According to MACE-MPA-0 (machine-learned potential), Ba1 La2 O6 Pb1 [R-3] has a bulk modulus of 81 GPa.
According to r2SCAN meta-GGA, Cr4 Hf2 Mo1 Ta1 [Pmmm] has a bulk modulus of 188 GPa.
According to PET-MAD-S 1.6 (machine-learned potential), MgHgS2 [P3m1] has a bulk modulus of 56 GPa.
According to SevenNet-l3i5 (machine-learned potential), Cl6 In1 Mg1 Ti1 [P312] (using the InCdTiCl6 cell parameters) has a bulk modulus of 13 GPa.
According to MACE-MPA-0 (machine-learned potential), C1 Fe1 Si1 [C2/m] (remark: not the ground state; doubtful: it relaxed to a cell whose proportions differ from the given one's by over 8%) has a bulk modulus of 115 GPa.
According to MACE-MPA-0 (machine-learned potential), MnFe4Ni3 [Pmm2] has a bulk modulus of 146 GPa.
At the r2SCAN meta-GGA level, Al4 V1 [Im-3m] shows a bulk modulus of 79 GPa.
According to DFT (PBEsol), Al1 Cu11 [C2/m] has a bulk modulus of 163 GPa.
According to r2SCAN meta-GGA, TiWAl10 [P312] has a bulk modulus of 120 GPa.
At the PET-OMAD-S (machine-learned potential) level, Cs2TeCl4Br2 [I4/mmm] shows a bulk modulus of 10 GPa.
According to MACE-MPA-0+D3(BJ) (machine-learned potential), Al2 Ga2 P3 Sb1 [Cm] has a bulk modulus of 82 GPa.
According to DFT (PBEsol), Fe1 Ga1 Mn1 Mo1 [F-43m] has a bulk modulus of 258 GPa.
According to PET-OMat-S (machine-learned potential), Ca3 Cu7 Mg1 Zn1 [R-3m] (100% unlike-species pairs, R-3m ordering) has a bulk modulus of 63 GPa.
At the PET-OMat-S (machine-learned potential) level, TiMoMgC [P63mc] shows a bulk modulus of 106 GPa.
According to DFT (PBEsol), Ba1 Br1 O6 Rh1 [P312] has a bulk modulus of 96 GPa.
At the SevenNet-l3i5 (machine-learned potential) level, Co4 Ti3 [I4/mmm] (remark: doubtful: it relaxed to a cell whose proportions differ from the given one's by over 8%) shows a bulk modulus of 225 GPa.
According to EAM (force field), Al1 Co1 Pt1 [Pnma] has a bulk modulus of 189 GPa.
At the DFT (PBEsol) level, Cu2 P4 Si1 Sn1 [I-4] shows a bulk modulus of 92 GPa.
According to PET-MAD-S 1.6 (machine-learned potential), IrPb [P63/mmc] has a bulk modulus of 128 GPa.
At the HSE06 hybrid DFT level, Al1 Rh2 W1 [P4/mmm] shows a bulk modulus of 273 GPa.
According to PET-OMAD-S (machine-learned potential), Cd4LaZn [Pmma] has a bulk modulus of 60 GPa.
At the PET-OMat-S (machine-learned potential) level, O8 Sb1 Ti3 Zn2 [R-3m] shows a bulk modulus of 129 GPa.
According to HSE06 hybrid DFT, Al10 Ta1 W1 [P312] has a bulk modulus of 128 GPa.
According to vdW-DF-C09, K1 Li3 S2 [R-3m] has a bulk modulus of 34 GPa.
At the r2SCAN meta-GGA level, Li3 Nb1 Se1 Te3 [R3m] shows a bulk modulus of 9 GPa.
At the HISS level, La2 Ni3 Pt1 [R-3m] shows a bulk modulus of 119 GPa.
At the PET-OMat-S (machine-learned potential) level, LaPd4Ga [Cmmm] shows a bulk modulus of 120 GPa.
According to SevenNet-l3i5 (machine-learned potential), Ag3 Pd2 Ti3 [R-3m] has a bulk modulus of 135 GPa.
At the DFT (PBEsol) level, Al1 Au2 Ga1 S1 Se3 [P1] (using the Ag2AlGaSSe3 cell parameters) shows a bulk modulus of 37 GPa.
According to DFT (PBEsol), As1 P3 Sn4 [Pm-3m] has a bulk modulus of 82 GPa.
At the PET-OMat-S (machine-learned potential) level, Ga1 Hf2 Ni4 Zn1 [P-3m1] shows a bulk modulus of 158 GPa.
According to r2SCAN meta-GGA, PtCu6 [R-3] has a bulk modulus of 177 GPa.